Calculated properties

compound & case & theory & remark & barrier height for polarization switching [meV per formula unit] \\
\hline
polar orthorhombic (space group No. 29) HfO$_{2}$ with Si on 6.25% of cation sites and uncompensated V_O on 1.56% of the O sublattice & mechanically free, single SQS configuration Hf$_{30}$Si$_{2}$O$_{63}$, uniform polarization flip, spacer layers turn polar and polar layers turn into spacers & r2SCAN+rVV10 & not checked against measurements; another path to the same state is lower & 63.1 \\